Simulation summary

formula & system & functional & remark & E$_{th}$ (thermochemical, 0 K) [eV] \\
\hline
the gas-phase dissociative ionization e⁻ + MoCpCl2 → MoCl2⁺ + Cp + 2 e⁻ & - & PBE0-D3(BJ)//ωB97X-D3(BJ) & not checked against measurements & 12.38 \\
gas-phase dissociative electron attachment e⁻ + LaMe2 → LaMe⁻ + CH3 & - & B2GP-PLYP-D3(BJ)//ωB97X-D3(BJ) & not checked against measurements; spin-contaminated & 1.97 \\
gas-phase dissociative electron attachment e⁻ + Cp → C5H4 (SMILES [C]1C=CC=C1) + H⁻ & parent molecule: cyclopentadienyl radical & PBE0-D3(BJ)//ωB97X-D3(BJ) & not checked against measurements & 4.12 \\
gas-phase dissociative electron attachment e⁻ + Sr(C5Me5)2 → Sr(C5Me5)⁻ + C5Me5 & - & ωB97M-V//ωB97X-D3(BJ) & not checked against measurements & 2.63 \\
electron-impact cracking of IrF$_3$Cl gas to IrF$_3$⁺ + Cl + 2e⁻ & - & r²SCAN-D4//ωB97X-D3(BJ) & not checked against measurements; includes a large, rough spin-orbit shift; a ground state's spin is unsure & 13.98 \\
gas-phase dissociative ionization e⁻ + iPrCpH → iPrCp + H⁺ + 2 e⁻ & parent molecule: 1-isopropylcyclopentadiene & ωB97M-V//ωB97X-D3(BJ) & - & 16.84 \\
gas-phase ion-pair formation e⁻ + CF3CF=CH2 → CF3⁻ + CH2=CF⁺ + e⁻ & parent molecule: 2,3,3,3-tetrafluoropropene & CCSD(T)//ωB97X-D3(BJ) & not checked against measurements & 11.66 \\
gas-phase DI process e⁻ + TiF(OH)$_3$ → 2e⁻ + TiF(OH)$_2$⁺ + OH & - & r²SCAN-D4//ωB97X-D3(BJ) & not checked against measurements & 12.39 \\
the gas-phase dissociative electron attachment e⁻ + GaMe(OtBu) → GaMe + OtBu⁻ & - & ωB97M-V//ωB97X-D3(BJ) & not checked against measurements & 0.53 \\
the gas-phase dissociative ionization e⁻ + GeCl2I2 → GeClI2⁺ + Cl + 2 e⁻ & - & r²SCAN-D4//ωB97X-D3(BJ) & not checked against measurements & 11.40 \\
the gas-phase ion-pair formation e⁻ + C2H5Cl → C2H5⁺ + Cl⁻ + e⁻ & parent molecule: chloroethane & r²SCAN-D4//ωB97X-D3(BJ) & not checked against measurements & 8.13 \\
the gas-phase dissociative ionization e⁻ + SiMe3Cl → SiMe3 + Cl⁺ + 2 e⁻ & - & B2GP-PLYP-D3(BJ)//ωB97X-D3(BJ) & not checked against measurements & 17.88 \\
reaction CF$_3$CHFCF$_3$(g) + e⁻ → CF$_3$CHFCF$_2$⁻(g, rearranged) + F(g) & parent molecule: 1,1,1,2,3,3,3-heptafluoropropane & B2GP-PLYP-D3(BJ)//ωB97X-D3(BJ) & not checked against measurements & 2.31 \\
the gas-phase dissociative electron attachment e⁻ + YCl2(OMe) → YCl2 + OCH3⁻ & - & B2GP-PLYP-D3(BJ)//ωB97X-D3(BJ) & not checked against measurements & 3.55 \\
electron-impact cracking of YCl$_2$(SH) gas to YCl(SH)⁺ + Cl + 2e⁻ & - & B2GP-PLYP-D3(BJ)//ωB97X-D3(BJ) & not checked against measurements & 11.68 \\
gas-phase dissociative electron attachment e⁻ + n-C3F7OCH3 → CH3OCF2CFCF3⁻ + F & parent molecule: heptafluoropropyl methyl ether & PBE0-D3(BJ)//ωB97X-D3(BJ) & not checked against measurements & 2.75 \\
dissociation of an isolated BHI molecule into BI and H⁻ upon capture of a free electron & - & B2GP-PLYP-D3(BJ)//ωB97X-D3(BJ) & not checked against measurements & 2.47 \\
gas-phase dissociative ionization e⁻ + ZrCl4(py) → ZrCl3(py) + Cl⁺ + 2 e⁻ & py: pyridine & r²SCAN-D4//ωB97X-D3(BJ) & not checked against measurements & 17.62 \\
TeO + Br⁺ + 2e⁻ channel in the electron ionization of gas-phase TeOBr & - & r²SCAN-D4//ωB97X-D3(BJ) & not checked against measurements & 13.98 \\
gas-phase dissociative electron attachment e⁻ + IrCp(CO)(N2) → IrCp(N2)⁻ + CO & - & r²SCAN-D4//ωB97X-D3(BJ) & not checked against measurements & 1.62 \\
dissociation of an isolated AuF$_2$ molecule into AuF and F⁻ upon capture of a free electron & - & r²SCAN-D4//ωB97X-D3(BJ) & not checked against measurements; includes a large, rough spin-orbit shift & 0.32 \\
dissociative ionization of gaseous FeO by electron impact to give Fe + O⁺ + 2 e⁻ & - & r²SCAN-D4//ωB97X-D3(BJ) & not checked against measurements & 18.63 \\
gas-phase dissociative electron attachment e⁻ + GeCl2(NEt2) → GeCl2 + NEt2⁻ & - & r²SCAN-D4//ωB97X-D3(BJ) & not checked against measurements & 0.62 \\
Ge(CF$_3$) + H⁺ + 2e⁻ channel in the electron ionization of gas-phase GeH(CF$_3$) & - & B2GP-PLYP-D3(BJ)//ωB97X-D3(BJ) & not checked against measurements & 16.43 \\
gas-phase dissociative electron attachment e⁻ + SnCl4(NHMe2) → SnCl3(NHMe2) + Cl⁻ & - & ωB97M-V//ωB97X-D3(BJ) & not checked against measurements & -0.20 \\
gas-phase DI process e⁻ + Fe(CO)$_4$ → 2e⁻ + Fe(CO)$_3$⁺ + CO & - & PBE0-D3(BJ)//ωB97X-D3(BJ) & not checked against measurements; a ground state's spin is unsure & 8.49 \\
the gas-phase dissociative electron attachment e⁻ + AlMe2(OSiMe3) → AlMe2⁻ + OSiMe3 & - & r²SCAN-D4//ωB97X-D3(BJ) & not checked against measurements & 4.88 \\
gas-phase dissociative ionization e⁻ + SnH2Me → SnH2⁺ (as loosely held pieces) + CH3 + 2 e⁻ & - & B2GP-PLYP-D3(BJ)//ωB97X-D3(BJ) & not checked against measurements & 9.29 \\
gas-phase ion-pair formation e⁻ + SeH(tBu) → Se(tBu)⁺ + H⁻ + e⁻ & - & r²SCAN-D4//ωB97X-D3(BJ) & not checked against measurements & 10.82 \\
the gas-phase ion-pair formation e⁻ + H3PO3 → PO(OH)2⁺ + H⁻ + e⁻ & parent molecule: phosphonic acid & B2GP-PLYP-D3(BJ)//ωB97X-D3(BJ) & not checked against measurements & 11.41 \\
gas-phase ion-pair formation e⁻ + SiMe2(OMe) → SiMe(OMe)⁺ + CH3⁻ + e⁻ & - & ωB97M-V//ωB97X-D3(BJ) & not checked against measurements & 9.95 \\
the gas-phase dissociative electron attachment e⁻ + SiH(NMe2) → Si(NMe2) + H⁻ & - & CCSD(T)//ωB97X-D3(BJ) & not checked against measurements & 2.50 \\